With PBEsol on HSE06 geometries, we obtain for the hydrogen–hydrogen complex (H_i–H_i) in monoclinic hafnium oxide (charge -1, spin 1/2, about Ci symmetry, nucleus: O with 4 Hf at 2.10 to 2.26 Å and 1 H at 2.37 Å, 2.37 Å from the atom with the most spin, mean of 2 alike) (remark: this charge is never the stable one) an a_iso(¹⁷O) of -9.36 MHz, a ¹⁷O dipolar hyperfine coupling T (A∥ = a_iso + 2T) of -3.48 MHz, an electric quadrupole interaction constant eQV_zz/h of O-17 of -0.86 MHz and a Voronoi atomic spin population ρ of 0.028 electrons. Calculations on substitutional sulfur on the oxygen site (S_O) in alpha-quartz silica in P3221, trigonal (charge +1, spin 1/2, about C1 symmetry, nucleus: O with 2 Si at 1.62 Å, 3.31 Å from the atom with the most spin) with r2SCAN on HSE06 geometries (remark: in a test radical the isotropic part was over 25% off the all-electron value) yield an a_iso(¹⁷O) of -6.82 MHz and a ¹⁷O dipolar hyperfine coupling T (A∥ = a_iso + 2T) of -2.55 MHz.